KBaPt2 (Pmmn) by DFT (PBE) -> total magnetic moment per atom 0.00 μB/atom
DyGa2Te2 (P-3m1) by r2SCAN meta-GGA (remark: 4f moments left out) -> total magnetic moment per atom 0.00 μB/atom
Tl3GaS3 (P21/c) by HSE06 hybrid DFT -> theoretical minimum direct energy gap 2.37 eV
In2ZrI6 (P21/c), gap: HSE06, wavelength: 589, thickness: 500 by PBE with spin-orbit coupling, by independent particles and with the shift to HSE06's gap, where absorption reaches 1 per μm -> photon energy at α = 1 × 10⁴ cm⁻¹ including spin-orbit coupling (SOC) 1.93 eV
TaNbC2 (P4/mmm) by r2SCAN meta-GGA -> total magnetic moment per atom 0.00 μB/atom
2H-CuScO2 (P63/mmc) by r2SCAN meta-GGA -> E_f -2.59 eV/atom
B2TeSe (P-3m1) by HSE06+D3 -> theoretical electronic band gap 2.11 eV
hR24-WB3 (R-3m) by r2SCAN meta-GGA -> total magnetic moment per atom 0.00 μB/atom
In2TeO6 (P312) by r2SCAN+rVV10 -> V/N 12.2 Å³ per atom
CuNbF6 (P-31c) by r2SCAN meta-GGA -> crystallographic density Dx 4.22 g/cm3, energy relative to the most stable decomposition products 28 meV atom⁻¹, cohesive energy (E_coh) 4.77 eV/atom
HfZr2 (401) (C2/m) by r2SCAN meta-GGA -> E_vac − EF 3.83 eV
Ra2TeF2 (I4/mmm) by r2SCAN+rVV10 -> E_f -3.29 eV/atom
NC–Si(μ-CH2)Si–NH2 dimer structure strained by −1.35% by DFT (PBE) -> strain and steric energy 0.64 eV per dimer, ionisation energy 5.67 eV
SrCa3O4 (Pm-3m) by DD-r2SCANH with spin-orbit coupling -> theoretical electronic band gap 6.38 eV
La3Ir2Cu2Zn4 (011) (Immm) by r2SCAN meta-GGA (remark: on (011), nearest to Ir and La) -> r2SCAN dissociative adsorption energy of CH4 (adjacent fragments) -0.03 eV
LuN (Fm-3m) by HSE06 hybrid DFT -> theoretical electronic band gap 0.85 eV [measured: band gap = 1.55 eV (rock-salt)]
AuMo6S8 (10-11) (R-3) by r2SCAN meta-GGA -> surface energy per unit area 0.55 J/m²
doped diamond (C) sample (dopant B, dopant density 10^19.3/cm³, growth temp. 1700 °C) by VASP (PBEsol) (remark: in holes, at the solubility limit) -> log₁₀ of the upper limit on doping in cm⁻³ 20.32
CuI doped to 10^16.5 cm⁻³ with oxygen and grown at 340 °C with the anion chemical potential a fraction 0.75 of the way from the anion-poor to the anion-rich limit by VASP (PBEsol with hybrid band edges) -> log10 of the hole concentration in cm⁻³ 19.11, acceptor ionisation energy 0.391 eV, log10 of the compensating charge concentration in cm⁻³ 18.06, log10 of the solubility limit in cm⁻³ 19.60, thermodynamic supersaturation -0.511 eV
HgAl2O(BO3)2 (R32) by r2SCAN+rVV10 -> V/N 13.0 Å³ per atom
C-doped Al15Ga21N36 by HSE06 with charge correction, and PBE+U band edges corrected to HSE06 -> transition level referenced to the VBM 1.289 eV, EPL 2.36 eV
DyNiB4 (Pbam) by r2SCAN meta-GGA -> V/N 9.6 Å³ per atom
Pd on Rh(100), at 410 K and 0.05 ML/s by PBE hop and exchange barriers with kinetic Monte Carlo -> fraction exchanged into the seed 0.0 %
inverse perovskite La3InO by DFT (PBE) -> V/N 26.4 Å³ per atom